{"compound": "wurtzite GaN", "space_group": "P63mc", "system": "B on Ga's site next to Li on Ga's site, charge -1, C1 symmetry, local vibrational mode: the 3rd highest of 9, mostly of atoms other than the defect's B and Li, in a phonon gap", "method": "r2SCAN", "remark": "its lab check passed, but had no case like this", "harmonic frequency shift on replacing the defect's ⁷Li with ⁶Li [1/cm]": 1.1}
{"compound": "aluminum nitride", "system": "defect pair of a N self-interstitial and a H interstitial (N_{i}–H_{i}), charge +1, C1 symmetry, local vibrational mode: the 3rd highest of 4, mainly a stretch of N-N", "method": "r2SCAN", "harmonic ¹⁴N → ¹⁵N isotope shift for the defect N atom [1/cm]": -21.8, "Δω_harm (¹⁴N → ¹⁵N, one N at 1.35 Å from the defect N) [1/cm]": -19.7}
{"compound": "4H-silicon carbide", "space_group": "No. 186", "system": "defect pair of substitutional S on the C site and substitutional Mg on the Si site (S_{C}–Mg_{Si}), 4H polytype, charge 0, C3v symmetry, local vibrational mode: the 2nd highest of 3, mostly of atoms other than the defect's Mg, 2-fold degenerate, in a phonon gap", "method": "r2SCAN", "remark": "its lab check passed, but had no case like this", "harmonic wavenumber shift Δν̃ of the ²⁶Mg-labelled defect relative to the ²⁴Mg defect [1/cm]": -1.6}
{"compound": "o-hafnium oxide", "space_group": "No. 29", "system": "defect pair of substitutional C on the O site and substitutional C on the O site (C_{O}–C_{O}), charge -2, at a 3-fold site of O and a 4-fold site of O, C1 symmetry, local vibrational mode: the highest of 2, mainly a stretch of C-C", "method": "r2SCAN", "remark": "its lab check passed, but had no case like this", "change in harmonic wavenumber when both of the defect's carbon-12 atoms are replaced by carbon-13 [1/cm]": -38.4}
{"compound": "zinc oxide", "system": "defect pair of a vacancy on the Zn sublattice and substitutional Si on the Zn site (V_{Zn}–Si_{Zn}), charge 0, C1 symmetry, local vibrational mode: the 2nd highest of 5 found about its light atoms, mainly a stretch of O-Si", "method": "r2SCAN", "remark": "its lab check passed, but had no case like this; further local modes may be missing", "²⁸Si→³⁰Si isotope shift of the harmonic frequency for the defect's Si atom [1/cm]": -12.0, "Δω_harm (¹⁶O → ¹⁸O at an O site 1.67 Å from the defect Si) [1/cm]": -13.9}
{"compound": "2H-MoS2", "space_group": "P63/mmc", "system": "C on S's site next to Se on S's site, 2H polytype, at the measured lattice, charge 0, C3v symmetry, local vibrational mode: the highest of 3, 2-fold degenerate", "method": "r2SCAN", "¹²C→¹³C isotope shift of the harmonic frequency for the defect's C atom [1/cm]": -22.9}